First-principles data

compound & symmetry & functional & remark & ΔEf [eV/atom] \\
\hline
orthorhombic RuAlGa & #43 & PBEsol & - & -0.6 \\
Au4InBi & Cmcm & PBEsol & doubtful: it relaxed to a cell whose proportions differ from the given one's by over 8% & 0.0 \\